Calculations on 4H SiC (11$\bar{2}$0) with a PrMg (110) overlayer with r²SCAN+rVV10 (remark: this method failed a lab check: work of separation) yield an ideal work of separation (W$_{sep}$) of 2.76 J/m2.

With r²SCAN+rVV10, we obtain for P63/mmc Ti2InN(0001) on P-4m2 Si3Ge(112) [diamond structure (110)] (remark: this method failed a lab check: work of separation) an ideal work of separation (W$_{sep}$) of 3.88 J/m2.